Task: estimate the DFT (PBEsol) result for Nb2S3 (#12).
Answer: average distance d_avg from S to the 4 nearest atoms 2.496 Å

Task: estimate the hybrid DFT (HSE06) result for Cu4Hg2Si2Te3S5 (Pm).
Answer: average distance d_avg from S to the 4 nearest atoms 2.387 Å and average distance d_avg from Te to the 4 nearest atoms 2.599 Å